Task: estimate the r2SCAN result for an O atom (neighbours Ga at 1.82 Å (which has 3 O), Zn at 2.01 Å (5 O), Zn at 2.02 Å (5 O), In at 2.40 Å (6 O); 2.68 Å from the defect) at an O vacancy (charge +1; the missing O was bonded to 2 In, 1 Ga and 1 Zn; nearest metals Ga at 1.8 Å, Zn at 2.0 Å, In at 2.5 Å, In at 3.0 Å and Ga at 3.5 Å) in amorphous In-Ga-Zn-O (In:Ga:Zn = 5:1:3) (remark: not checked against measurements; a learned potential made the glass; this form is never the stable one in HSE06).
Answer: isotropic ¹⁷O hyperfine coupling -22.3 MHz, principal ¹⁷O hyperfine value (smallest in size) -10.7 MHz, principal ¹⁷O hyperfine value (middle in size) -11.0 MHz and principal ¹⁷O hyperfine value (largest in size) -45.3 MHz

Q: What does LDA give for rutile TiO2 with 1 Ti replaced by Pb and 2 by Ta in a supercell of 8 formula units (Cm symmetry, lowest in energy of the configurations tested, zero-stress cell, axes as in ideal rutile (a ≤ b), single domain at constant strain and 0 K) (remark: the same calculation in r2SCAN+rVV10 missed its lab check; the cell is polar, so this may be a frozen ferroelectric's response; undoped rutile TiO2 comes out much too soft)?
A: The lowest principal static permittivity is 16.9, the middle principal static permittivity is 42.8 and the highest principal static permittivity is 44.8.

Q: What does RPBE on r2SCAN geometries give for Cu on Ti's site at the coherent twin boundary through the cations on (111) in TiN in Fm-3m (remark: not checked against measurements; the reference site may not be converged)?
A: The segregation energy (on the site nearest the fault plane, negative if bound) is 0.176 eV and the segregation energy (on the lowest site near the fault, negative if bound) is 0.034 eV.

Task: estimate the ωB97X-D3(BJ) result for the reactant complex of the gas-phase reaction CoCp(CO)2 + Si(OH)4 → Co(OSi(OH)3)(CO)2 + CpH (singlet; second reactant: a molecular model of a silanol, in a model with no Si-H; surface modeled: silica).
Answer: entropy at 298 K and 1 bar relative to the separated reactants -171.6 J/(mol K) and total Hirshfeld charge on the first reactant's atoms 0.06 e

Q: What does HSE06-D3(BJ)//r2SCAN+rVV10 give for the reaction SiH2* → SiH* + H* (decomposition of an adsorbed fragment; the group's H moves to a surface Ge atom that is bonded to its site) bridging neighbouring atoms of two dimers in one row (Ge and Ge) on otherwise clean Ge(001)-2×1 (2.56 nm² cell) (remark: r2SCAN+rVV10 missed its lab check on barriers)?
A: The activation barrier is 1.17 eV and the reverse barrier is 0.75 eV.

Task: estimate the optB88-vdW//r2SCAN+rVV10 result for the reaction [C4H12NSi]* + Ru(tmm)(CO)3 → [C4H12NSi]Ru(tmm)(CO)2* + CO (Ru(tmm)(CO)3 = tricarbonyl(trimethylenemethane)ruthenium) at a full inhibitor layer of bis(dimethylamino)dimethylsilane (bound by SiMe2(NMe2)2 + H* → SiC4H12N* + C2H7N; 1.9 per nm²), less one molecule per cell, on disordered RuO2 layer on Ru(0001), with 3.8 OH per nm² (a model of ruthenium's native oxide) (A = 1.57 nm² per cell) (remark: not checked against measurements; its electronic state is in doubt; one patch of a glass that a learned potential made).
Answer: reaction energy (from the separated reactants to the adsorbed products) 0.62 eV

Task: estimate the DD-RSH-CAM result for C on Al's site in α-AlF3 in R-3c (remark: the host's gap may be too wide; this method missed its lab check).
Answer: transition level above valence band (-1/-2) 11.77 eV, transition level below conduction band (-1/-2) 3.75 eV, transition level above valence band (-2/-3) 12.56 eV and transition level below conduction band (-2/-3) 2.95 eV

Task: estimate the transition-state theory on rev-vdW-DF2//r2SCAN+rVV10 result for the reaction Hf(NMe2)4 → HfC8H24N4(H)* (in which the surface's O-H bond parts, with what it took from the surface in brackets; Hf(NMe2)4 = tetrakis(dimethylamido)hafnium) at a full inhibitor layer of benzenethiol (bound by PhSH + OH* → C6H5S* + H2O; 4.2 per nm²) on amorphous HfO2 with 6.7×10¹⁴ OH/cm² (cell footprint 1.19 nm², gas pressure set to 10 Pa) (remark: not checked against measurements; a product has no bond to the surface, and might desorb; an unconfirmed saddle; one patch of a glass that a learned potential made; other bonds change too; the product can fall back, so it assumes a further step that takes 1 s; with estimated vibrations).
Answer: log10 of the net rate per site in s⁻¹, ignoring competing reactions (150 °C) -28.4, log10 of the net rate per site in s⁻¹, ignoring competing reactions (250 °C) -24.0 and log10 of the net rate per site in s⁻¹, ignoring competing reactions (350 °C) -21.9